First-principles data

When a near-interface Si dangling bond backed by three C, SiO2 on 4H-SiC(1-100) (0.3 Å into the 4H-SiC from interface 1) is calculated with hybrid DFT (HSE06) (remark: one site in one model; this method failed its lab check), the optical transition level for charge 0 → -1 above E_V of 4H-SiC is 3.52 eV, the reorganization energy in the final charge state, q = 0 → -1 is 0.56 eV, the optical transition level for charge -1 → 0 above E_V of 4H-SiC is 2.15 eV, the reorganization energy in the final charge state, q = -1 → 0 is 0.80 eV and the total mass-weighted displacement, 0/-1 is 1.7 amu^½ Å.